Cr substituting for N in free-standing single-layer h-BN / HSE06 (remark: such sites, shapes and spins missed their lab check) / shortest Cr–B bond length, charge state 0: 2.17 Å / Bader charge of the Cr atom in charge state 0: 0.43 e / net magnetic moment from spin at q = -1: 2 Bohr magnetons / shortest Cr–B bond length, charge state -1: 2.03 Å / Bader charge of the Cr atom in charge state -1: 0.27 e
α-Al₂O₃ (0001) (hydroxylated, bridging OH: 15.3 nm⁻²), Si atom (bonded to 3 Cl and Si) of intact adsorbed Si2Cl6, at a coverage of 0.73/nm² / r2SCAN ΔSCF on r2SCAN+rVV10 geometries (remark: not checked against measurements; partly dissociated, with a bond stretched by over 18%; a bond of the surface opens) / Si 2p3/2 core-electron binding energy shift (ΔCEBE) relative to Si bound to 3 Cl and Si in an isolated Si₂Cl₆ molecule: -2.74 eV / initial-state Si 2p3/2 CLS vs. Si with 3 Cl and one Si as nearest neighbors in Si₂Cl₆ vapor: -1.87 eV / ΔBE_final-state(Si 2p3/2) vs. Si bonded to 3 Cl and Si in Si₂Cl₆(g): -0.87 eV
bimolecular gas-phase exchange MoCl₄ + SiH(CH₃)₃ → MoHCl₃ + SiCl(CH₃)₃ / ωB97M-V//ωB97X-D3(BJ) (remark: not checked against measurements) / H(products) − H(reactants) at 298 K: -17.8 kJ/mol / ΔG of reaction at 100 °C and 1 bar: -22.5 kJ/mol / ΔG of reaction at 200 °C and 1 bar: -24.3 kJ/mol / ΔG of reaction at 300 °C and 1 bar: -26.2 kJ/mol / ΔG of reaction at 400 °C and 1 bar: -28.3 kJ/mol
amorphous In-Ga-Zn oxide (In:Ga:Zn = 1:2:1), Ga atom (bonded to 4 O; 3.92 Å from the defect) at interstitial H (charge -1; as a hydroxyl; nearest metals Ga at 2.3 Å, In at 2.4 Å, Ga at 2.6 Å, Zn at 2.6 Å and In at 2.6 Å) / HSE06 on r2SCAN geometries (remark: such values missed their lab check; a learned potential made the glass; metals trap two of the electrons, and in HSE06 such forms are almost never as stable as charge +1; includes a lasting rearrangement of the glass) / ⁷¹Ga quadrupole coupling C_Q (eQV_zz/h): -20.0 MHz
unsupported (1̄11) nanosheet comprising 2 cationic layers of m-ZrO₂ (P21/c), 4 H₂O adsorbed on each surface per 44 Å² cell / r2SCAN+rVV10 (remark: not checked against measurements) / surface stress σs parallel to the 6.76 Å side of the cell (+ tensile, − compressive): 1.39 N/m / surface stress perpendicular to the 6.76 Å cell edge (tensile positive): 1.48 N/m / magnitude of the surface shear stress along the 6.76 Å cell edge: 0.16 N/m
diamond-cubic germanium, Ti_Ge center, neutral defects at 1e20 cm⁻³ / r2SCAN + T-matrix and Boltzmann transport (remark: this method missed its lab check) / lattice thermal conductivity κL at 200 K: 47.6 W/(m K) / lattice thermal conductivity κL at 400 K: 27.5 W/(m K) / lattice thermal conductivity κL at 600 K: 19.5 W/(m K)
gaseous TiHF2, name: difluorohydridotitanium / binary-encounter-Bethe (BEB) theory on Hartree-Fock orbitals with an ωB97M-V threshold (remark: not checked against measurements; Hartree-Fock's electronic state may differ from DFT's) / electron-impact total ionization cross section (TICS) at 10 eV: 0.0411 Å² / electron-impact total ionization cross section (TICS) at 12 eV: 0.202 Å² / electron-impact total ionization cross section (TICS) at 15 eV: 0.590 Å² / electron-impact total ionization cross section (TICS) at 20 eV: 1.43 Å² / electron-impact total ionization cross section (TICS) at 30 eV: 3.10 Å² / electron-impact total ionization cross section (TICS) at 50 eV: 4.63 Å²
SrRuO₃/t-PbTiO₃ (P4mm)/SrRuO₃ (001) junction with SrO-terminated electrodes at zero bias (short circuit), 17 cation planes thick, ending in TiO2, cubic perovskite SrRuO3 strained to fit the film, abrupt single-domain model, with Sn in place of all the outermost cations at its top interface, polarized toward the top interface, at the interface that the polarization points toward / r2SCAN+rVV10 (remark: not checked against measurements) / film–electrode spacing, measured from the outermost cations to the first electrode plane: 2.15 Å / intralayer buckling of the electrode's 1st layer: 0.26 Å / σ_Bader (electrode half next to the interface): -0.56 e/nm² / average Bader charge of the film's outermost O atoms: -1.36 e / furthest extent of the film's oxygen beyond its last cation layer towards the electrode: -0.19 Å